Calculated properties

An O atom (bonded to 1 In and 2 Zn; 2.97 Å from the defect) at an O vacancy with one H 2.2 Å away (charge -1; as H on metal; the missing O was bonded to 1 In, 1 Ga and 1 Zn; the metals nearest to the vacant site are In at 1.6 Å, Ga at 1.7 Å, Zn at 2.5 Å, Zn at 2.7 Å and Ga at 3.7 Å) in a-InGaZnO₄ was studied in r2SCAN (remark: such values missed their lab check; a learned potential made the glass; metals trap two of the electrons, and in HSE06 such forms are almost never as stable as charge +1; the sign means little, as η is near 1), where its C_Q(¹⁷O) equals 4.70 MHz and its electric-field-gradient (EFG) asymmetry η equals 0.91. The reaction O(surface) + 1/2 S2(g) → S(surface) + 1/2 O2(g) on initially bare rutile GeO2(110), after replacing 1.9 O per nm² by S (1.07 nm² cell) was studied in RPBE//r2SCAN+rVV10 (remark: not checked against measurements; sensitive to the slab's thickness), where its average reaction energy from zero to this coverage equals 1.76 eV.